(001)-oriented ordered Sc0.6Al0.4N surface in Immm, 7.6 Å thick layer | PBEsol | γ_surf 2.89 J/m²